{"formula": "Co1 Pt5", "sg": "Cmmm, No. 65", "case": "(010) face, 11.6 Å film", "xc": "HSE03", "remark": "doubtful: it includes the strain energy of another functional's geometry", "surface energy [J/m²]": 1.91}
{"formula": "Ba4 Ca2 Sr3", "sg": "C2/m, No. 12", "case": "(110) face, 12.5 Å film", "xc": "r2SCAN meta-GGA", "surface energy [J/m²]": 0.39}
{"formula": "Mo2 Nb6 Ta1", "sg": "C2/m, No. 12", "case": "(100) face, 9.7 Å film", "xc": "MS1", "remark": "doubtful: it includes the strain energy of another functional's geometry", "surface energy [J/m²]": 2.95}
{"formula": "Al5 As1 P1 Sb3", "sg": "Imm2, No. 44", "case": "(010) face, 8.4 Å film", "xc": "r2SCAN+D3(BJ)", "remark": "doubtful: it includes the strain energy of another functional's geometry", "surface energy [J/m²]": 0.83}
{"formula": "Sc5ZrRu6", "sg": "Immm", "case": "(001) surface, 6.7 Å film", "xc": "HISS", "remark": "doubtful: it includes the strain energy of another functional's geometry", "surface energy [J/m²]": 2.29}
{"formula": "Co2 Ir1 Pt1", "sg": "R-3m, No. 166", "case": "(11-20) face, 4.0 Å film", "xc": "r2SCAN meta-GGA", "surface energy [J/m²]": 2.39}
{"formula": "CaMgSb2", "sg": "Pmmn", "case": "(100) surface, 10.9 Å film", "xc": "r2SCAN meta-GGA", "surface energy [J/m²]": 0.79}
{"formula": "W2Rh3Zn", "sg": "P4/mmm", "case": "(110) surface, 5.9 Å film", "xc": "HSEsol", "remark": "doubtful: it includes the strain energy of another functional's geometry", "surface energy [J/m²]": 3.14}
{"formula": "CaGeO3 perovskite", "sg": "Pnma", "case": "(001) surface, 7.9 Å film", "xc": "HISS", "remark": "doubtful: it includes the strain energy of another functional's geometry", "surface energy [J/m²]": 1.32}
{"formula": "Ir5Pt", "sg": "P4/mmm", "case": "(110) surface, 5.8 Å film", "xc": "PET-OMAD-S (machine-learned potential)", "surface energy [J/m²]": 2.86}
{"formula": "Rh1 Ru1 Ti1 Zn1", "sg": "F-43m, No. 216", "case": "(110) face, 10.6 Å film", "xc": "r2SCAN meta-GGA", "surface energy [J/m²]": 2.13}
{"formula": "Cr1 Mo1 V2", "sg": "P4/mmm, No. 123", "case": "(110) face, 6.3 Å film", "xc": "HSE06 hybrid DFT", "remark": "doubtful: it includes the strain energy of another functional's geometry", "surface energy [J/m²]": 3.20}
{"formula": "C1 Si3", "sg": "Cmcm, No. 63", "case": "(001) face, 8.3 Å film", "xc": "r2SCAN+rVV10", "remark": "doubtful: it includes the strain energy of another functional's geometry", "surface energy [J/m²]": 1.83}
{"formula": "Ni1 O3 Tl1", "sg": "Pnma, No. 62", "case": "(001) face, 7.8 Å film", "xc": "DFT (PBEsol)", "remark": "doubtful", "surface energy [J/m²]": 0.98}
{"formula": "SrPdP", "sg": "P213", "case": "(001) surface, 12.7 Å film", "xc": "BLYP", "remark": "doubtful: it includes the strain energy of another functional's geometry", "surface energy [J/m²]": 0.73}
{"formula": "Cu1 Fe1 Zr3", "sg": "C2/m, No. 12", "case": "(100) face, 11.8 Å film", "xc": "HSE03", "remark": "doubtful: it includes the strain energy of another functional's geometry", "surface energy [J/m²]": 1.75}